Q: What does PBEsol give for TaNb3B4 (space group Cm) (remark: without LO-TO splitting)?
A: The highest zone-center phonon frequency is 637 cm-1.